Calculated properties

Calculations on a surface Si atom (bonded to 3 Si, and to O of the adsorbate; 0.2 Å below the adsorbate-free surface's top heavy atom) beside reacted Si(OEt)4 (split into C6H15O3Si (on Si) and C2H5O (on Si)) on bare Si(100) in the p(2×2) buckled-dimer reconstruction (at a coverage of 0.85/nm²) with r2SCAN on r2SCAN+rVV10 geometries (remark: other products may be lower) yield a ground-state partial charge on Si from Bader analysis of 0.85 e and a Q<sub>Bader</sub> of Si (final state, incl. core-hole charge) of -0.17 e.

With r2SCAN on r2SCAN+rVV10 geometries, we obtain for a surface Si atom (bonded to O and 2 C, and to C of the adsorbate; 1.4 Å below the adsorbate-free surface's top heavy atom) beside reacted 3-hexyne (turned into C7H13 (with CH3 from the slab, on Si)) on (101) face of alpha-cristobalite SiO<sub>2</sub> with 2.4 O-bound trimethylsilyl groups and 2.4 OH groups per square nanometre (at a coverage of 0.61/nm²) (remark: one of several forms of this termination; other products may be lower) a ground-state partial charge on Si from Bader analysis of 2.89 e and a Q<sub>Bader</sub> of Si (final state, incl. core-hole charge) of 2.11 e.

Calculations on a Mg atom occupying a Si lattice site in beta-silicon nitride (charge -2, atom: Si with 4 N at 1.65 to 1.75 Å, 2.9 Å from the defect) with r2SCAN yield a ground-state q<sub>Bader</sub>(Si) of 3.09 e and a Δq<sub>Bader</sub>(Si) relative to the pristine bulk of 0.01 e.